Simulation summary

Q: What does GFN1-xTB (tight binding) give for wurtzite Si0.5Ge0.5 in P6_3mc?
A: The theoretical lowest direct bandgap is 1.050 eV.

Q: What does r2SCAN+D4 give for tellurium in P3_121 (remark: doubtful)?
A: The relative energy E_rel (reference: C2/m structure) is -66.54 meV/atom.